Simulation summary

| compound | case | functional | remark | ¹⁷O QCC (C_Q) [MHz] |
|---|---|---|---|---|
| a-InGaZnO4 (cooling rate 270 K/ps) | O atom (bonded to 2 In and 1 Ga; 3.15 Å from the defect) at an O vacancy (charge 0; the missing O was bonded to 2 In, 1 Ga and 1 Zn; nearest metals Zn at 1.8 Å, In at 1.9 Å, In at 2.7 Å, Ga at 3.3 Å and Ga at 3.5 Å) | HSE06 on r2SCAN geometries | such values missed their lab check; a learned potential made the glass; includes a lasting rearrangement of the glass | 5.80 |